formula; symmetry; system; theory; remark; result; experimental value
Fe-Pt-Pd-Co compound FePtPdCo; I-4m2, No. 119; -; EAM (force field); without LO-TO splitting; ω_max(Γ) 255 1/cm; -
strontium calcium bismuth oxide (SrCaBi4O8); Cm, No. 8; -; DFT (LDA); -; conduction-band effective mass 0.46 m₀; -
Ni-Cu-Au compound Ni5Cu2Au2; Immm, No. 71; under biaxial strain of -2% in the (001) plane; PET-OMat-S (machine-learned potential); -; cell volume per atom 12.4 A^3/atom; -
C10H10CuN2S8; P-1, No. 2; -; r²SCAN+D3(BJ); -; "D_calc 2.000 g cm⁻³; average nearest-neighbor distance 1.353 Å; unit-cell parameter a 7.202 Å; b-axis length 7.766 Å; cell parameter along the c axis 15.00 Å; average nearest-neighbor distance at the 4-coordinate Cu site 2.223 Å"; -
Sn2PtS3Se3; P3m1, No. 156; -0.5% [1-100] uniaxial strain; rev-vdW-DF2; -; "strain-induced change in total energy 0.195 meV per atom; σ_uniaxial (tensile > 0) -0.531 GPa"; -
cobalt nickel silicide (CoNi3Si4); R3, No. 146; under biaxial strain of +3% in the (11-20) plane; MACE-MPA-0 (machine-learned potential); -; "strain-induced change in total energy 18.19 meV per atom; average in-plane normal stress (+ tensile, − compressive) 8.437 GPa"; -
TaPt2Se3Te3; P3m1, No. 156; -; r²SCAN+rVV10; -; "unit-cell parameter a 3.797 Å; cell parameter along the c axis 17.66 Å; D_calc 8.967 g cm⁻³; average nearest-neighbor distance 2.620 Å"; -
barium strontium magnesium germanide (Ba4Sr3MgGe4); Pm, No. 6; under biaxial strain of +0.75% in the (001) plane; hybrid DFT (HSE06); -; "calculated lowest direct bandgap 0.527 eV; strain-induced change in total energy 0.522 meV per atom; average in-plane normal stress (+ tensile, − compressive) 0.358 GPa"; -
strontium copper oxide (SrCu2O2); I41/amd, No. 141; +2% (100) biaxial strain, out-of-plane dimension fixed; HLE16; -; calculated lowest direct bandgap 2.270 eV; SrCu2O2 (I41/amd): band gap = 3.2 eV (p-type)
Cu3AsS4; Pmm2; -; DFT (r2SCAN); -; "optical reflectivity at a wavelength of 589 nm 20.13 %; n(589 nm) 2.038; extinction coefficient κ (λ = 589 nm) 0.989; n(193 nm) 2.347; extinction coefficient κ (λ = 193 nm) 1.515"; Cu3AsS4 (enargite, Pmn21): refractive index = 3.12 (greatest principal value)
β-SnSe; -; under biaxial strain of +3% in the (001) plane; r²SCAN+rVV10; doubtful: the gap is so narrow that the bands may be inverted; mh* (harmonic average over directions) 0.113 m₀; unstrained SnSe (orthorhombic, Pnma): hole mass = 0.15 m_e (density-of-states)
calcium platinum oxide (Ca2PtO4); Cmmm, No. 65; -; DFT (r2SCAN); -; "G_Hill 54.22 GPa; modulus of elasticity (Hill average) 139.1 GPa; VRH Poisson's ratio 0.282; longitudinal acoustic velocity (polycrystalline average) 5.684 km/s; aggregate shear-wave velocity VS 3.130 km/s"; -
epsilon-Co; P4132, No. 213; under biaxial strain of -3.6% in the (001) plane; PBEsol+DMFT; -; calculated energy band gap 0.00 eV; unstrained Co (P63/mmc): band gap = 0 eV (a metal, no gap)
Ru-Ga compound Ru3Ga; Pm-3m, No. 221; with the lattice vectors of Fe3Ga; MVS; -; "D(E) averaged from about 0.2 eV below to about 0.2 eV above EF 1.117 states/eV per atom; average vF 3.497 10⁵ m/s"; -
Au-Ag-Sn compound Au2AgSn4; R-3m, No. 166; -; PET-OMAD-S (machine-learned potential); -; "G_Hill 14.40 GPa; modulus of elasticity (Hill average) 40.52 GPa; elastic tensor component C11 89.15 GPa; elastic tensor component C12 65.67 GPa; elastic tensor component C13 60.43 GPa; elastic tensor component C33 104.8 GPa"; -
polar orthorhombic ZrO2; -; +3% shear, axes [010] and [100]; HSE06+BSE; -; index of refraction at 589 nm (excitons included) 2.341; unstrained ZrO2 (phase not stated): refractive index = 2.13